Ga2O3 [R-3], under 9 GPa pressure | rVV10 | theoretical smallest direct gap 3.325 eV [experiment: Ga2O3 (β, C2/m) at ambient pressure: smallest direct gap = 4.9 eV (ARPES)]
Ag2CuC3N3S3 [Cm] | r2SCAN-L | energy of mixing from CuCNS and AgCNS in the R3m structure 2.777 meV/atom
Al3Ni4Ru2Ge3 [I4/mmm] | SevenNet-0 (machine-learned potential) (remark: doubtful: the cell and its end members may not have kept one structure) | energy of mixing from RuNi2Al3 and RuNi2Ge3 in the P4/mmm structure -8.258 meV/atom
NaMg2InSe3S [Cm] | HSE06 | density 3.451 g/cm³ | mean distance to the nearest neighbour 2.545 Å | lattice constant a 8.772 Å | lattice constant b 8.670 Å | lattice constant c 7.196 Å | β of the conventional cell 126.8 °
CdSrCs2Cl6 [Fm-3m], under biaxial strain of +0.8% in the (110) plane | PBEsol+D3 | energy relative to the unstrained cell 0.659 meV/atom | mean in-plane stress, positive in tension 0.419 GPa
InB3N4 [Cm], under biaxial strain of +1% in the (001) plane | r2SCAN | volume 9 Å³ per atom
ordered In0.5Ga2.5BN4 [R3m] | HSE06 | formation energy -0.3 eV per atom
Cd5PbTe6 [R3] | SevenNet-0 (machine-learned potential) | formation energy -0.5 eV per atom
ordered Mg0.5Zn0.5S0.75Se0.25 [P3m1], +1% uniaxial deformation along [11-20] | r2SCAN | lattice constant a 3.962 Å | lattice constant c 12.88 Å | density 3.340 g/cm³ | mean distance to the nearest neighbour 2.381 Å | shortest distance from Zn to its first shell of neighbours 2.335 Å | longest distance from Zn to its first shell of neighbours 2.453 Å
Al4CuIr3 [P4/mmm] | r2SCAN | lowest optical phonon at the zone centre (negative if imaginary) 76.63 cm⁻¹
CdCs2Se2 [Ibam] | MACE-MPA-0 (machine-learned potential) | volume 40 Å³ per atom
SnPb3SeTe3 [P4/mmm], under biaxial strain of +3% in the (001) plane | HISS+SOC | theoretical smallest direct gap 0.336 eV | energy relative to the unstrained cell 21.33 meV/atom | mean in-plane stress, positive in tension 3.201 GPa
ZrBaAs2O8 [C2/m], in the BaTiAs2O8 lattice | evGW@r2SCAN | theoretical smallest direct gap 7.678 eV
Hf2ZrS4Se2 [Cm] | r2SCAN+D3(BJ) | volume 23 Å³ per atom
β1-Cu3Al [Fm-3m], +1.5% uniaxial strain along [111] | BLYP (remark: without LO-TO splitting) | highest zone-center phonon frequency 262 cm⁻¹
LuH2Se2Cl [P21/m] | r2SCAN | mean electron effective mass 0.64 electron masses
GaSiSb [P-3m1] | PBEsol | volume 25 Å³ per atom
ordered MgMnSi0.75Ge0.25 [I4mm] | PBEsol+DMFT (remark: not the ground state) | largest lasting moment of a d shell in the paramagnet 2.208 μB | largest instantaneous moment of a d shell 2.763 μB
ordered Ga0.5Al0.5As0.25Sb0.75 [P3m1] | HSE06 | elastic constant C44 28.40 GPa | Poisson's ratio (Hill average) 0.250 | Vickers hardness (empirical estimate) 5.212 GPa | longitudinal speed of sound in a polycrystal 4.667 km/s | transverse speed of sound in a polycrystal 2.694 km/s | elastic Debye temperature 294.5 K
ZrTi2S3Se3 [P3m1] | r2SCAN | density of states within about 0.2 eV of the Fermi level 0.179 states/eV per atom
IrKSe2 [P-3m1] | PBEsol | bulk modulus 63 GPa
AlB2-type MnB2, shear strain of +3.38% between the [0001] and [11-20] directions | PBEsol | density of states within about 0.4 eV of the Fermi level 0.273 states/eV per atom | highest zone-centre vibration of the computed cell 903.3 cm⁻¹ | energy relative to the unstrained cell 4.071 meV/atom | shear stress 5.208 GPa
YCo3B2 [P6/mmm], at 20 GPa | HSEsol (remark: without LO-TO splitting) | highest zone-center phonon frequency 702 cm⁻¹
CdLa3 [Pm-3m] | AM05 | formation energy -0.1 eV per atom